Calculated properties

Calculations on InB2AlP4 (space group Pm) with DFT-r2SCAN yield a density ρ of 3.482 g/cm^3, a nearest-neighbor distance averaged over all atoms of 2.104 Å, a cell length a of 6.226 Å, a unit-cell parameter b of 3.596 Å, a lattice constant c of 6.458 Å and a ∠(a, c) of the conventional cell of 108.7 deg.

Calculations on Lu2YBiO6 (space group R3) with DFT-HSE06 yield a calculated minimum direct band gap of 4.290 eV and a hole conductivity effective mass (directional harmonic mean) of 6.861 m0.

Calculations on ordered Mg0.75Zn0.25Se (space group I-42m, No. 121) with PET-MAD-S 1.6+D3(BJ) (machine-learned potential) yield a volume of 25.0 Å³ per atom.

Calculations on nickel gallium sulfide (space group C2/m, No. 12) with OFR2 yield a largest atomic spin magnetic moment of 1.272 μB.

With DFT-HSE06, we obtain for trinickel silicide (space group Pm-3m, No. 221) a density of states within about 0.2 eV of the Fermi energy of 0.337 states/eV per atom and a mean magnitude of the group velocity on the Fermi surface of 1.940 10⁵ m/s.

Calculations on NbVC (space group P4/nmm, No. 129) with DFT-r2SCAN yield a phonon contribution to the basal-plane electrical resistivity at 300 K of 12.63 μΩ cm, an EPC constant λ of 0.330 and an electronic MFP λe (T = 300 K) of 9.619 nm.

With r2SCAN+rVV10, we obtain for Sr2CaAu (space group P4mm, No. 99) a volume of 36.6 Å³ per atom.

Calculations on Mn3Rh (space group Pm-3m, No. 221) (ε_biax = +0.75% in the (001) plane) with MACE-MPA-0 (machine-learned potential) (remark: without LO-TO splitting) yield a highest phonon wavenumber at q = 0 (without LO–TO splitting) of 180 1/cm.

With DFT-HSE06, we obtain for Fe3GaSb2 (space group P6/mmm, No. 191) a formation energy from the elements of 0.10 eV atom⁻¹.

With PBEsol+SOC, we obtain for BaCoCu2O4 (space group P4/mmm) (on the lattice of SrCoCu2O4) a density of states within about 0.2 eV of the Fermi energy of 0.678 states/eV per atom, a largest atomic spin magnetic moment of 1.358 μB and a maximum on-site orbital magnetic moment (absolute value) of 0.121 μB.

With MS-PBEl, we obtain for Ti2MoAl5 (space group Pmmm, No. 47) a volume of 15.7 Å³ per atom.

With DFT-r2SCAN, we obtain for Lu2AsBi (space group R-3m) (+1.2% biaxial strain in the (0001) plane) a calculated bandgap energy of 0.00 eV.

Calculations on Hf3N4 (space group C2/m) with DFT-PBEsol yield a calculated bandgap energy of 0.91 eV. Experimentally, Hf3N4 (cubic (c-Hf3N4), I-43d) has a band gap of 1.8 eV.

Calculations on CdTlF6 (space group R-3, No. 148) with PET-MAD-S 1.6 (machine-learned potential) (remark: doubtful: it relaxed to a cell whose proportions differ from the given one's by over 8%) yield a volume of 15.1 Å³ per atom.

With SG4, we obtain for HgZn4S2Se3 (space group R3m, No. 160) a calculated bandgap energy of 0.79 eV.

With DFT-HSE06, we obtain for FeCo4Ge3 (space group P4/mmm) a calculated bandgap energy of 0.00 eV.